Calculations on LaAlO3 (space group Imma) with SevenNet-l3i5 (machine-learned potential) yield an energy difference ΔE with respect to the I4/mcm phase of -0.83 meV atom⁻¹. Calculations on InTe (space group F-43m) with revPBE (remark: doubtful: it includes the strain energy of another functional's geometry) yield an energy difference ΔE with respect to the I4/mcm phase of 104.4 meV atom⁻¹. Calculations on cubic strontium hafnate with r²SCAN (remark: doubtful: it includes the strain energy of another functional's geometry) yield an energy difference ΔE with respect to the I4/mcm phase of 26.57 meV atom⁻¹. Calculations on cesium lead tribromide (space group No. 38) with GGA-PBE (remark: doubtful: it includes the strain energy of another functional's geometry) yield an energy difference ΔE with respect to the I4/mcm phase of 1.71 meV atom⁻¹. Calculations on SrTaNO2 (space group Pmc21) with GGA-PBE (remark: doubtful: it includes the strain energy of another functional's geometry) yield an energy difference ΔE with respect to the I4/mcm phase of -45.97 meV atom⁻¹. With LDA (VWN), we obtain for TlSe (space group Pm-3m) (remark: doubtful: it includes the strain energy of another functional's geometry) an energy difference ΔE with respect to the I4/mcm phase of 136.9 meV atom⁻¹. Calculations on cubic SRO with GGA-PBE (remark: doubtful: it includes the strain energy of another functional's geometry) yield an energy difference ΔE with respect to the I4/mcm phase of 31.22 meV atom⁻¹. With LDA, we obtain for indium monoselenide (space group No. 186) (remark: doubtful: it includes the strain energy of another functional's geometry) an energy difference ΔE with respect to the I4/mcm phase of 135.8 meV atom⁻¹.